At the B3PW91 level, CaFeOTe in #11 (+2% biaxial strain in the (001) plane, other dimensions held) shows a largest local spin magnetic moment μ_spin of 3.500 μ_B.
At the DFT-PBEsol level, CdClO2Sb in #12 shows a computed smallest direct gap of 1.836 eV.
At the MGGAC level, AsNiV in #62 shows a mean density of states in a window of roughly ±0.4 eV centred on EF of 0.617 states/eV per atom.
At the DFT-HSE06 level, MgPt9Zr2 in #123 (+2% biaxial strain in the (110) plane) shows a computed bandgap of 0.0 eV.
At the HSEsol level, chalcopyrite AgGaS2 in I-42d shows a computed bandgap of 2.1 eV. In experiments on AgGaS2 (I-42d), the band gap is 2.7 eV (chalcopyrite, 298 K).
According to SOGGA11, BiPt16Zr in #12 has an average volume per atom of 16 A^3/atom.
According to PET-OMAD-S (machine-learned potential), Ge2S3SeSn2 in #166 (remark: without LO-TO splitting) has a highest optical phonon frequency at Γ of 234 cm^-1.
At the DFT-HSE06 level, SSn7Te6 in #12 (on the lattice of Pb7STe6) shows a computed bandgap of 0.4 eV.
At the rev-vdW-DF2 level, Hf3PtS6Se2 in #12 shows an average volume per atom of 22 A^3/atom.
According to DFT-PBEsol, MnS in I-4m2 has a bulk elastic modulus of 57 GPa. As measured, MnS (Fm-3m) has a bulk modulus of 72 GPa.
At the PBEsol+D3(BJ) level, NaSbS2 (sodium metathioantimonite) in #123 (remark: doubtful: it includes the strain energy of another functional's geometry) shows a ΔE relative to C2/m of 48.00 meV/atom.
According to rVV10, SiH4 (silicon tetrahydride) in #217 has a bulk elastic modulus of 6 GPa. Experiment gives SiH4 (silane IV, monoclinic, P21/c) a bulk modulus of 7.3 GPa (polycrystal, 298 K, high-pressure phase, extrapolated to zero pressure from 12.6-23.5 GPa, K0' fixed at 4, high-pressure X-ray diffraction).
At the DFT-r2SCAN level, BiOS2Sc in #129 shows a formation enthalpy of -1.6 eV/atom.
According to DFT-PBEsol, Os2PO5 in I41/amd (-3% uniaxial strain along [001]) has a mean density of states in a window of roughly ±0.4 eV centred on EF of 0.132 states/eV per atom and an axial stress under uniaxial loading (tensile positive) of -4.142 GPa.
According to DFT-PBEsol, Mo5Ge3 in I4/mcm (at 4 GPa) has an average volume per atom of 15 A^3/atom.
At the DFT-r2SCAN level, MgSiSr in #62 shows an average volume per atom of 25 A^3/atom.